Simulation summary

Formula, Symmetry, Functional, Remark, Mixing enthalpy with respect to P63/mmc K5AuAs2 and P63/mmc K5AuP2 [meV/atom]
K10Au2As3P, P3m1, HSE06+D3(BJ), doubtful: it includes the strain energy of another functional's geometry, 0.009